Computed values

1. TcMgP (P4/nmm, #129): r²SCAN net magnetization 0.00 μB per atom
2. hexagonal palladium monotelluride: rev-vdW-DF2 net magnetization 0.00 μB per atom
3. NbRbSeS$_{2}$ (Cc, #9): r2SCAN+rVV10 net magnetization 0.00 μB per atom
4. ordered BaZr$_{0.5}$Ti$_{0.5}$O$_{3}$ (Fm-3m, #225): r2SCAN+rVV10 net magnetization 0.00 μB per atom
5. Cs2AlH5 (I4mm): r²SCAN net magnetization 0.00 μB per atom
6. Be$_{3}$NiVTi (R3m, #160): PBE net magnetization 0.41 μB per atom
7. CuPdMgLa$_{5}$ (Amm2, #38): r²SCAN net magnetization 0.09 μB per atom
8. AlAc$_{3}$N (Pm-3m, #221): r²SCAN net magnetization 0.00 μB per atom
9. Ge4Se3I2 (P-3m1): r2SCAN+D4 net magnetization 0.00 μB per atom
10. GeSbS2I (P21/m): r2SCAN+rVV10 net magnetization 0.00 μB per atom
11. Bi$_{4}$Rh$_{5}$Dy$_{4}$ (P-43m, #215): r²SCAN (remark: 4f moments left out) net magnetization 0.12 μB per atom
12. PdPtGa (Pnma): r²SCAN net magnetization 0.00 μB per atom